orthorhombic F4 Mg1 Pb1 (space group No. 63) by DFT (r2SCAN) => computed bandgap energy 5.7 eV
tetragonal Mn1 Sb2 Tb1 (space group No. 129), biaxial ε_∥ = +2.4%, (001) plane by HISS => computed bandgap energy 0.0 eV